Computed values

With r2SCAN+rVV10, we obtain for polar o-ZrO2 with 12.5% of the cations replaced by Sc and 3.12% of the O sites left vacant as compensation (biaxially strained (+2%) (001) film, one Zr28Sc4O62 special quasi-random supercell, monodomain state, direction 1 the long axis and direction 3 the polar axis, with P measured from fluorite) (remark: not checked against measurements; the polar phase is strongly distorted) an effective piezoelectric coefficient d33,f of a clamped film along the film normal of -4.35 pm/V. Calculations on a free-standing 0.49 nm thick (111) film of cubic Al1 Nb3 in Pm-3n (7-layer slab, Al-terminated on both sides) with RPBE on rescaled r2SCAN geometries (remark: this method missed its lab check on elements' work functions) yield a work function Φ of 3.64 eV.